[TASK] V_O with added H near the a-HfO2/a-InGa3Zn2O8 interface, 0.7 angstroms inside the InGa3Zn2O8 (amorphous) from interface 2 (remark: one site in one model; shallow levels aren't counted; the passivant doesn't stay bonded at the defect; a nearby site is lower; a lower state of another sort isn't counted; includes a wider rearrangement of the stack; its depth differs with its charge): q(E_F = E_VBM), a-InGa3Zn2O8 = 3 e, defect charge state with the Fermi level at the conduction band edge of amorphous InGa3Zn2O8 = 1 e
[hybrid DFT (HSE06)] V_O with added S near the a-Al2O3/a-InGa3Zn2O8 interface, 0.3 angstroms inside the InGa3Zn2O8 (amorphous) from interface 1 (remark: one site in one model; shallow levels aren't counted; includes a wider rearrangement of the stack): q(E_F = E_VBM), a-InGa3Zn2O8 = 4 e, defect charge state with the Fermi level at the conduction band edge of amorphous InGa3Zn2O8 = 0.00 e